compound  symmetry  case  theory  band gap with the 4f electrons by r2SCAN+U [eV]
triclinic W2HgSmO8  P-1  U: 5, valence: 3  r²SCAN+U, with Sm³⁺ and U = 5 eV  2.85